First-principles data

- O vacancy near the interface of HfO2/SiO2 on Si(001), 0.3 Å into the Si from interface 1, the upper (001) face of Si against SiO2, total charge 0, reaction: among the atoms of Si-Si + HCl, a step that breaks Si-Si, Hf-Cl and O-H and forms Si-H, Si-Cl and Si-H: HSE (remark: one path at one site in one model; an end point may not be fully relaxed; not checked against measurements) energy of the initial state relative to the neutral site alone and HCl in the gas -0.83 eV
- ordinary Zn–O bond in the vicinity of the interface of amorphous SiO2 on amorphous InGaZnO4, 0.6 Å into the amorphous SiO2 from interface 1, total charge 0, reaction: Zn-O + HCl → Zn-Cl + H-O: r²SCAN (remark: one path at one site in one model; not checked against measurements) energy of the initial state relative to the neutral site alone and HCl in the gas -0.08 eV, energy of the transition state relative to the neutral site alone and HCl in the gas 2.49 eV, energy of the final state relative to the neutral site alone and HCl in the gas 2.13 eV
- regular Si-Si bond near the Si4O5N2/Si(001) interface, 1.0 Å into the Si from interface 1, total charge 0, reaction: among the atoms of Si-Si + HCl, a step that breaks Si-Si and Cl-H and forms Si-H, Si-Cl and Si-H: r²SCAN (remark: one path at one site in one model; not checked against measurements) energy of the initial state relative to the neutral site alone and HCl in the gas -0.19 eV, energy of the final state relative to the neutral site alone and HCl in the gas 0.04 eV
- ordinary carbon-carbon bond near the boundary between SiO2 and the polar faces of the 4H polytype of SiC (model 4), 1.1 Å into the 4H-SiC from interface 1, the Si face, (0001), of 4H-SiC against SiO2, total charge 0, reaction: C-C + HCl → C-Cl + H-C: r²SCAN+rVV10 (remark: one path at one site in one model; not checked against measurements) energy of the initial state relative to the neutral site alone and HCl in the gas 0.59 eV, energy of the transition state relative to the neutral site alone and HCl in the gas 4.99 eV